Simulation summary

r2SCAN gives Nb5B8F2 (space group P-3m1) an E_form of -1.10 eV/atom.
r2SCAN predicts that Y₄Sb₃ (space group #220) has an E_form of -1.19 eV/atom.
linear response in PBEsol predicts that Y₃CdO (space group #221) has an electron-phonon coupling strength of 0.23.
HSE06 predicts that FeOCl-type scandium oxychloride has an ε_inf of 2.92, a lowest Γ-point optical vibrational wavenumber of 64 cm-1 and a highest phonon frequency at Γ with the non-analytical term correction of 654 cm-1.